DFT results

We ran PBEsol on HSE06 geometries on a Se_O center in monoclinic hafnium oxide (P21/c) (charge +3, spin 1/2, on the O site with 3 Hf at a mean 2.08 Å, about C1 symmetry, nucleus: O with 3 Hf at 2.07 to 2.16 Å, 2.53 Å from the atom with the most spin) (remark: this charge is never the stable one) and found that its isotropic ¹⁷O hyperfine constant A_iso is -26.7 MHz, its ¹⁷O dipolar hyperfine coupling T (A∥ = a_iso + 2T) is -17.5 MHz, its ¹⁷O quadrupole coupling constant is 1.54 MHz and its site spin magnetisation (Voronoi-cell integration) is 0.116 electrons.
We ran PBEsol on HSE06 geometries on the Zr_Al–Si_Al pair in α-alumina (R-3c) (charge -1, spin 1/2, about C1 symmetry, nucleus: O with 2 Al at 1.73 to 1.74 Å and 1 Zr at 2.10 Å, 2.1 Å from the atom with the most spin) (remark: this charge is never the stable one) and found that its isotropic ¹⁷O hyperfine constant A_iso is -5.28 MHz, its ¹⁷O dipolar hyperfine coupling T (A∥ = a_iso + 2T) is -4.88 MHz, its ¹⁷O quadrupole coupling constant is -2.44 MHz and its site spin magnetisation (Voronoi-cell integration) is 0.051 electrons.
When P on Si's site in ZrSiO4 (I41/amd) (charge 0, spin 1/2, about Cs symmetry, nucleus: O with 1 Si at 1.61 Å and 2 Zr at 2.19 Å, 2.19 Å from the atom with the most spin) is calculated with DD-PBE0 on HSE06 geometries (remark: this charge is never the stable one), the isotropic ¹⁷O hyperfine constant A_iso is 6.30 MHz, the ¹⁷O dipolar hyperfine coupling T (A∥ = a_iso + 2T) is -1.86 MHz and the site spin magnetisation (Voronoi-cell integration) is 0.041 electrons.
We ran r2SCAN on HSE06 geometries on Si on Ga's site next to Zn on Ga's site in β-Ga2O3 (C2/m) (charge +1, spin 1/2, on the Ga site with 4 O at a mean 1.84 Å and the Ga site with 4 O at a mean 1.84 Å, about C1 symmetry, nucleus: O with 2 Ga at 1.91 to 2.03 Å and 1 Zn at 2.02 Å, with the most spin) (remark: in a test radical the isotropic part was over 25% off the all-electron value) and found that its isotropic ¹⁷O hyperfine constant A_iso is -96.4 MHz and its ¹⁷O dipolar hyperfine coupling T (A∥ = a_iso + 2T) is -98.6 MHz.